Computed values

| formula | system | theory | remark | net Ir growth per cycle at 100 °C [atoms/nm²] | net Ir growth per cycle at 200 °C [atoms/nm²] | net Ir growth per cycle at 300 °C [atoms/nm²] |
|---|---|---|---|---|---|---|
| thermal atomic layer deposition of iridium on the Ir(111) surface from CpIr(η4-C4H6) followed by H$_2$O | doses: 10 Pa for 2 s then 100 Pa for 10 s, with 5 s purges | a mean-field microkinetic model on r2SCAN+rVV10//rev-vdW-DF2 (worse than guessing on published processes) | this model missed its lab check; the model has no sink for the precursor's carbon, so any that stays limits growth; no growth of Ir, with solid C favoured; that may be false, as this functional puts deposition too far uphill | 0.00 | 0.00 | 0.00 |